unsupported 6-cation-layer (001) slab cleaved from ferroelectric o-ZrO2 (Pca21), polar axis c, 1×2 cell, 2 OH⁻ on the positive face and 2 H⁺ on the negative face, doped with 1 Y for Zr plus 1 interstitial H per 53 Å² cell, dopants in the outermost cation layer at the positive face by r2SCAN on r2SCAN+rVV10 geometries (remark: the same calculation in r2SCAN+rVV10 missed its lab check; includes a lasting rearrangement of the host) -> Y segregation energy relative to the slab centre (negative if favourable) -0.955 eV per Y
(10-10)-cut slab of B4 (wurtzite, P63mc) AlN with 6 cationic layers and vacuum on both sides, 1 Y_Al in a bare 3×2 cell of 92 Å², dopants in the first subsurface cation layer by r2SCAN+rVV10 (remark: this method missed its lab check) -> Y segregation energy relative to the slab centre (negative if favourable) -0.382 eV per Y